{"formula": "monoclinic MnVSe4", "sg": "C2/m", "xc": "r2SCAN+rVV10", "ωp [eV]": 2.26, "rms Fermi velocity ⟨v_F²⟩^(1/2) [×10⁵ m/s]": 3.64, "ρ0 × λ [×10⁻¹⁶ Ω m²]": 37.4, "minimum plasma frequency [eV]": 1.70, "Drude plasma energy (maximum over directions) [eV]": 2.56, "ρλ product along the best axis [×10⁻¹⁶ Ω m²]": 29.4}
{"formula": "orthorhombic YPdAl3", "sg": "Pnma", "xc": "r2SCAN", "ωp [eV]": 3.75, "rms Fermi velocity ⟨v_F²⟩^(1/2) [×10⁵ m/s]": 5.32, "ρ0 × λ [×10⁻¹⁶ Ω m²]": 19.6, "minimum plasma frequency [eV]": 2.16, "Drude plasma energy (maximum over directions) [eV]": 5.30, "ρλ product along the best axis [×10⁻¹⁶ Ω m²]": 10.0}
{"formula": "cubic CrMnRhGe", "sg": "F-43m", "xc": "r2SCAN", "ωp [eV]": 3.29, "rms Fermi velocity ⟨v_F²⟩^(1/2) [×10⁵ m/s]": 3.67, "ρ0 × λ [×10⁻¹⁶ Ω m²]": 18.6, "current spin polarisation P [%]": 24}
{"formula": "orthorhombic Y2Ni9Ga", "sg": "Cmmm", "xc": "r2SCAN", "ωp [eV]": 3.38, "rms Fermi velocity ⟨v_F²⟩^(1/2) [×10⁵ m/s]": 2.87, "ρ0 × λ [×10⁻¹⁶ Ω m²]": 14.0, "minimum plasma frequency [eV]": 3.15, "Drude plasma energy (maximum over directions) [eV]": 3.56, "ρλ product along the best axis [×10⁻¹⁶ Ω m²]": 13.4}
{"formula": "monoclinic Ca2YMgS4", "sg": "P2/m", "xc": "r2SCAN", "ωp [eV]": 3.53, "rms Fermi velocity ⟨v_F²⟩^(1/2) [×10⁵ m/s]": 6.66, "ρ0 × λ [×10⁻¹⁶ Ω m²]": 26.5, "minimum plasma frequency [eV]": 3.16, "Drude plasma energy (maximum over directions) [eV]": 3.88, "ρλ product along the best axis [×10⁻¹⁶ Ω m²]": 23.5}
{"formula": "orthorhombic BaPd5Sn3", "sg": "Cmcm", "xc": "r2SCAN", "ωp [eV]": 3.13, "rms Fermi velocity ⟨v_F²⟩^(1/2) [×10⁵ m/s]": 4.57, "ρ0 × λ [×10⁻¹⁶ Ω m²]": 24.5, "minimum plasma frequency [eV]": 2.70, "Drude plasma energy (maximum over directions) [eV]": 3.73, "ρλ product along the best axis [×10⁻¹⁶ Ω m²]": 18.4}
{"formula": "Pt2Cu2P", "sg": "Ccc2", "xc": "r2SCAN", "ωp [eV]": 3.37, "rms Fermi velocity ⟨v_F²⟩^(1/2) [×10⁵ m/s]": 4.34, "ρ0 × λ [×10⁻¹⁶ Ω m²]": 19.6, "minimum plasma frequency [eV]": 2.97, "Drude plasma energy (maximum over directions) [eV]": 3.62, "ρλ product along the best axis [×10⁻¹⁶ Ω m²]": 16.1}
{"formula": "cubic CaLaMgSn", "sg": "F-43m", "xc": "r2SCAN", "ωp [eV]": 3.72, "rms Fermi velocity ⟨v_F²⟩^(1/2) [×10⁵ m/s]": 4.38, "ρ0 × λ [×10⁻¹⁶ Ω m²]": 16.5}
{"formula": "Ca4InGa3", "sg": "Pmm2", "xc": "r2SCAN", "ωp [eV]": 4.04, "rms Fermi velocity ⟨v_F²⟩^(1/2) [×10⁵ m/s]": 6.39, "ρ0 × λ [×10⁻¹⁶ Ω m²]": 20.6, "minimum plasma frequency [eV]": 1.94, "Drude plasma energy (maximum over directions) [eV]": 6.21, "ρλ product along the best axis [×10⁻¹⁶ Ω m²]": 9.69}
{"formula": "cubic Ra2CaRuO6", "sg": "Fm-3m", "xc": "r2SCAN", "ωp [eV]": 0.78, "rms Fermi velocity ⟨v_F²⟩^(1/2) [×10⁵ m/s]": 0.92, "ρ0 × λ [×10⁻¹⁶ Ω m²]": 85.5}
{"formula": "BaLaPd4In2", "sg": "P-6m2", "xc": "r2SCAN", "ωp [eV]": 4.52, "rms Fermi velocity ⟨v_F²⟩^(1/2) [×10⁵ m/s]": 6.36, "ρ0 × λ [×10⁻¹⁶ Ω m²]": 16.1, "minimum plasma frequency [eV]": 2.65, "Drude plasma energy (maximum over directions) [eV]": 5.21, "ρλ product along the best axis [×10⁻¹⁶ Ω m²]": 12.3}
{"formula": "monoclinic LaNiGa", "sg": "C2/m", "xc": "r2SCAN", "ωp [eV]": 3.17, "rms Fermi velocity ⟨v_F²⟩^(1/2) [×10⁵ m/s]": 3.91, "ρ0 × λ [×10⁻¹⁶ Ω m²]": 20.6, "minimum plasma frequency [eV]": 2.71, "Drude plasma energy (maximum over directions) [eV]": 3.38, "ρλ product along the best axis [×10⁻¹⁶ Ω m²]": 17.5}